Simulation summary

## Ir(111), with a quarter layer of O in fcc hollows (2×2), band of the skeletal bend at CH bonded to two C and Ir (the 4th highest in wavenumber of 4 such; 2 modes per cell) at the reacting site after the step RuCp2 → Ru(C5H5)* + C5H5*, 1.0 nm² cell
rev-vdW-DF2 results
remark: not checked against measurements; the product may have lower forms
per-cell infrared absorption intensity for light polarized normal to the surface: 0.0 km/mol

## (2×1)-reconstructed Si₀.₂₅Ge₀.₇₅(001) surface terminated with hydrogen except at the reaction site, band of the scissor of BH2 bonded to two Si (one mode per cell) at the reacting site after the step B2H6(g) → BH3* + BH3(g) (at the two atoms of one dimer (bare Si and bare Si)), 2.5 nm² cell
r2SCAN+rVV10 results
remark: not checked against measurements; the product may have lower forms
per-cell infrared absorption intensity for light polarized normal to the surface: 13 km/mol

## Ru(0001), with a quarter layer of O in hcp hollows (2×2), band of the C-H stretch of CH3 bonded to C (the higher in wavenumber of 2 such; one mode per cell) at the reacting site after the step ZnEt2 → ZnEt* + Et*, 1.0 nm² cell
r2SCAN+rVV10 results
remark: not checked against measurements; the product may have lower forms
per-cell infrared absorption intensity for light polarized normal to the surface: 0.7 km/mol

## bare Ge(100), with buckled dimers (p(2×2)), band of the C-H stretch of CH3 bonded to N (the higher in wavenumber of 2 such; 2 modes per cell) at the reacting site after the step SiMe3(NMe2) → SiMe3* + NMe2*, 1.3 nm² cell
r2SCAN+rVV10 results
remark: not checked against measurements; the product may have lower forms
per-cell infrared absorption intensity for light polarized normal to the surface: 34 km/mol

## β-Si₃N₄(0001) with 6.0 NH₂/nm² and 6.0 NH/nm², band of the twist of NH2 bonded to Hf and Si (one mode per cell) at the reacting site after the step N-H* + Hf(NEtMe)4 → N-Hf(NEtMe)3* + HNEtMe, 1.5 nm² cell
r2SCAN+rVV10 results
remark: not checked against measurements; the product may have lower forms
per-cell infrared absorption intensity for light polarized normal to the surface: 4.1 km/mol

## hydroxylated bixbyite Y₂O₃(111) slab carrying 3.1 bridge-bonded OH per nm², band of the skeletal bend at Mo bonded to Cl and three O (mixed with the skeletal bend at Y bonded to six O; Y-O stretch of O bonded to Mo and Y; 2 modes per cell) at the reacting site after the step O-H* + MoO2Cl2 → O-MoO2Cl* + HCl, 1.9 nm² cell
rev-vdW-DF2 results
remark: not checked against measurements; the product may have lower forms
per-cell infrared absorption intensity for light polarized normal to the surface: 1.2 km/mol

## hydroxylated α-Al2O3(0001), with 15.3 bridging OH per nm², band of the O-H stretch of hydrogen-bonded OH bonded to two Al (one mode per cell) at the reacting site after the step Ru(dmbd)(CO)3 → Ru(dmbd)(CO)2* + CO (dmbd = 2,3-dimethylbutadiene), 1.4 nm² cell
rev-vdW-DF2 results
remark: not checked against measurements; the product may have lower forms
per-cell infrared absorption intensity for light polarized normal to the surface: 68 km/mol

## (0001)-oriented SiC (4H polytype) with one OH bonded to each uppermost silicon atom, band of the symmetric C-H stretch of CH3 bonded to N (6 modes per cell) at the reacting site after the step O-H* + Hf(NMe2)4 → O-Hf(NMe2)3* + HNMe2, 1.0 nm² cell
r2SCAN+rVV10 results
remark: not checked against measurements; an idealized termination; the product may have lower forms
per-cell infrared absorption intensity for light polarized normal to the surface: 87 km/mol

## α-cristobalite SiO2(101) with 4.9 single silanols per nm², band of the bend of OH bonded to Si (mixed with the Si-O stretch of OH bonded to Si; motion of the slab's own bonds; the 2nd highest in wavenumber of 3 such; one mode per cell) at the reacting site after the step Ta-O-H* + HfCl4 → Ta-O-HfCl3* + HCl (earlier: TaCl5 binds at O-H and loses Cl as HCl, then H2O replaces the grafted group's Cl with OH, releasing HCl (four times)), 1.6 nm² cell
r2SCAN+rVV10 results
remark: not checked against measurements; the product may have lower forms
per-cell infrared absorption intensity for light polarized normal to the surface: 14 km/mol

## clean Mo(110) surface, band of the Mo-O stretch of O bonded to C and three Mo (mixed with the skeletal bend at Mo bonded to 10 Mo and O; the lower in wavenumber of 2 such; one mode per cell) at the reacting site before the step OMe* → O* + CH3* (earlier: OMe is adsorbed alone), 1.1 nm² cell
r2SCAN+rVV10 results
remark: not checked against measurements
per-cell infrared absorption intensity for light polarized normal to the surface: 0.1 km/mol

## Si(110) covered with hydrogen except at the reacting site, band of the antisymmetric deformation of CH3 bonded to Ga (mixed with the antisymmetric deformation of CH3 bonded to Si; 4 modes per cell) at the reacting site after the step Ga(CH3)3(g) → Ga(CH3)2* + CH3* (at two bonded surface atoms (bare Si and bare Si)), 1.3 nm² cell
GGA-PBEsol results
remark: not checked against measurements; the product may have lower forms
per-cell infrared absorption intensity for light polarized normal to the surface: 2.2 km/mol

## AlN(101̄0) surface with each top-layer Al capped by one NH₂ and each top-layer N by one H, band of the antisymmetric N-H stretch of NH2 bonded to Hf (2 modes per cell) at the reacting site before the step N-H* + N-Hf(NH2)3* → (N)2Hf(NH2)2* + NH3 (earlier: HfCl4 binds at N-H and loses Cl as HCl, then NH3 replaces the grafted group's Cl with NH2, releasing HCl (three times)), 0.9 nm² cell
rev-vdW-DF2 results
remark: not checked against measurements
per-cell infrared absorption intensity for light polarized normal to the surface: 2.6 km/mol

## hexagonal-phase La₂O₃(0001), bare, band of the rock of CH3 bonded to N (mixed with the skeletal bend at N bonded to two C and two La; the 4th highest in wavenumber of 4 such; one mode per cell) at the reacting site after the step SiMe3(NMe2) → SiMe3* + NMe2*, 1.2 nm² cell
GGA-PBEsol results
remark: not checked against measurements; the product may have lower forms
per-cell infrared absorption intensity for light polarized normal to the surface: 1.8 km/mol

## OH-covered monoclinic HfO₂(1̄11) (2.3 terminal OH nm⁻², 2.3 bridging OH nm⁻²), band of the bend of SiH bonded to Hf and two O (mixed with the antisymmetric Hf-O stretch of O bonded to three Hf and Si; wag of H bonded to Hf and Si; one mode per cell) at the reacting site after the step O-H* + SiH3(NSi2H6) → O-SiH3* + disilazane, 1.3 nm² cell
GGA-PBEsol results
remark: not checked against measurements; the product may have lower forms; less sure, as it couples to atoms that were held
per-cell infrared absorption intensity for light polarized normal to the surface: 0.2 km/mol

## otherwise clean Si0.75Ge0.25(001)-2×1, band of the Si-H stretch of SiH bonded to three Si (one mode per cell) at the reacting site before the step H* + H* → H2(g) (at the two atoms of one dimer (Si-H and Si-H)), 2.4 nm² cell
GGA-PBEsol results
remark: not checked against measurements; rough, from few k-points
integrated IR absorption intensity per cell, summed over both in-plane polarisations: 15 km/mol

## amorphous InGaZnO₄ with 6.9 OH/nm², band of the O-H stretch of weakly hydrogen-bonded OH bonded to Ga and In (one mode per cell) at the reacting site after the step O-H* + Si(OEt)4 → O-Si(OEt)3* + EtOH, 1.2 nm² cell
r2SCAN+rVV10 results
remark: not checked against measurements; one small patch, and a learned potential made the glass; the product may have lower forms
per-cell infrared absorption intensity for light polarized normal to the surface: 24 km/mol

## one-third dissociated H₂S monolayer on zinc-blende ZnS(110) (one molecule per surface Zn, fragments SH and H), band of the symmetric S-H stretch of hydrogen-bonded SH2 bonded to Zn (one mode per cell) at the reacting site after the step S-H* + MoO2Cl2 → S-MoO2Cl* + HCl, 1.2 nm² cell
GGA-PBEsol results
remark: not checked against measurements; the product may have lower forms; rough, from few k-points
integrated IR absorption intensity per cell, summed over both in-plane polarisations: 2800 km/mol

## clean Rh(111) surface, band of the rock of CH2 bonded to C and Zn (one mode per cell) at the reacting site after the step ZnEt2 → ZnEt* + Et*, 1.0 nm² cell
rev-vdW-DF2 results
remark: not checked against measurements; the product may have lower forms
per-cell infrared absorption intensity for light polarized normal to the surface: 0.3 km/mol

## W(110) with a (2×1) half-layer of O in threefold hollows, band of the torsion of CH3 bonded to N (mixed with the W-N stretch of N bonded to two C and two W; one mode per cell) at the reacting site after the step SiMe3(NMe2) → SiMe3* + NMe2*, 1.1 nm² cell
r2SCAN+rVV10 results
remark: not checked against measurements; the product may have lower forms; less sure, as it couples to atoms that were held
per-cell infrared absorption intensity for light polarized normal to the surface: 1.0 km/mol